r2SCAN with half a core hole run on non-crystalline In–Ga–Zn oxide with [In]:[Ga]:[Zn] = 3:1:1, O atom (neighbours Ga at 1.95 Å (which has 5 O), In at 2.12 Å (6 O), In at 2.18 Å (6 O), In at 2.18 Å (6 O)), quenched structure 3, no defects, broadening of 1 eV, energy axis shifted so the ZnO peak matches experiment (remark: not checked against measurements; a learned potential made the glass) finished: O K-edge absorption cross section at the 1st of 2 peaks = 1.22 Mb, O K-edge XANES peak height (absolute cross section, 2nd of 2 peaks) = 1.13 Mb
r²SCAN run on InP (indium phosphide) (space group F-43m, No. 216), under uniaxial compression along [111], all other stress components relaxed (remark: not checked against measurements) finished: ideal strength in compression (first peak of true stress vs. strain) = 18.9 GPa, compressive strain (L0 − L)/L0 at the stress peak = 23.1 %, ratio of theoretical strength to Young's modulus (σth/E) = 0.169
LAK on r2SCAN geometries run on non-crystalline InGaZnO4, Ga atom (bonded to 4 O; 2.95 Å from the defect) at an O vacancy (charge 0; the missing O was bonded to 3 In and 1 Zn; nearest metals In at 1.3 Å, In at 2.1 Å, Zn at 2.2 Å, In at 2.9 Å and Ga at 3.0 Å) (remark: such values missed their lab check; a learned potential made the glass) finished: gallium-71 quadrupolar coupling C_Q = -13.8 MHz
r2SCAN with HSE06 band edges run on α-aluminum oxide, Ni interstitial defect, at the chemical-potential limit giving the lowest formation energy, Δμ(Ni) = 0 eV (elemental reference) (remark: a lower state may be missing; not checked against measurements) finished: E_form at the VBM (q = +2) = -2.86 eV, E_form at the VBM (q = +1) = 1.79 eV, E_form at the VBM (q = 0) = 7.60 eV, E_form at the VBM (q = -1) = 15.53 eV, E_form at the VBM (q = -2) = 22.51 eV, defect formation energy with EF halfway between the VBM and CBM = 5.25 eV
binary-encounter-Bethe (BEB) theory on Hartree-Fock orbitals with an ωB97M-V threshold run on gaseous AlH(NH2)2, name: diamidohydridoaluminium (remark: not checked against measurements) finished: electron-impact total ionization cross section (TICS) at 70 eV = 8.45 Å², electron-impact total ionization cross section (TICS) at 100 eV = 8.15 Å², electron-impact total ionization cross section (TICS) at 200 eV = 6.39 Å², electron-impact total ionization cross section (TICS) at 500 eV = 3.71 Å², electron-impact total ionization cross section (TICS) at 1000 eV = 2.24 Å²
r2SCAN+rVV10 run on wurtzite AlN co-doped with Ca (8.33% of cation sites) and Hf (8.33% of cation sites), (0001) layer biaxially strained by 0%, one quasi-random Al40Ca4Hf4N48 structure, one polar domain (remark: this method missed its lab check) finished: d33,f along the film normal = 5.96 pm/V
ωB97M-V//r2SCAN+rVV10 run on amorphous HfO2 with 6.7 OH per nm², reaction HfCl4 → HfCl3* + Cl* at a full inhibitor layer of butylphosphonic acid (bound by BuPO3H2 + OH* → PC4H10O3* + H2O; 3.3 per nm²), 1.19 nm² cell (remark: not checked against measurements; one patch of a glass that a learned potential made) finished: adsorbed-product state energy with respect to the isolated reactants = -1.53 eV
scalar-relativistic Hartree-Fock run on an isolated pair of neutral Co and Se atoms, lowest electronic state found, head-on collision, by centre-of-mass energy (remark: not checked against measurements) finished: classical turning point at 1 eV = 1.880 Å, classical turning point at 3 eV = 1.748 Å, classical turning point at 10 eV = 1.522 Å, classical turning point at 30 eV = 1.280 Å, classical turning point at 100 eV = 1.012 Å, classical turning point at 300 eV = 0.791 Å
r²SCAN run on F occupying the oxygen site in amorphous 2:3:1 In-Ga-Zn oxide, charge -1, as a fluoride ion, with two electrons trapped near it, with F bonded to Ga at 2.05 Å, In at 2.19 Å (remark: a learned potential made the glass; in a larger cell the conduction band may take its electrons) finished: highest defect-mode frequency in the harmonic, fixed-host approximation = 376 cm-1, Bader charge on that F atom = -0.82 e
PBEsol on r2SCAN geometries run on Au (gold) (space group Fm-3m, No. 225), rhenium on the gold sublattice at the γus configuration for (111) slip by 1/6[11-2] (remark: not checked against measurements; this method finds another magnetic state) finished: segregation energy at the site closest to the fault plane (negative = bound) = 0.179 eV, segregation energy at the lowest-energy site near the fault (negative = bound) = 0.012 eV
LDA run on wurtzite AlN co-doped with Ca (8.33% of cation sites) and Zr (8.33% of cation sites), film orientation (0001), 0% biaxial strain, Al40Ca4Zr4N48 simulation cell, one quasi-random structure (remark: the same calculation in r2SCAN+rVV10 missed its lab check) finished: ordinary component of the high-frequency dielectric tensor, E ⊥ c = 5.04, extraordinary component of the high-frequency dielectric tensor, E ∥ c = 5.29
r2SCAN + one-dimensional multiphonon theory with HSE06 coupling run on 3C-silicon carbide, vacant Si site, spin magnetic moments of 2 and 3 μB in charge states 0 and -1, respectively, metastable in charge state 0 (remark: may be a broken-symmetry spin state; other routes probably dominate; depends on where the coupling is taken; such values missed their lab check badly, and real capture can be far faster) finished: σn(T = 300 K) for direct multiphonon capture of an electron at a defect of charge 0 = 4.8e-20 cm²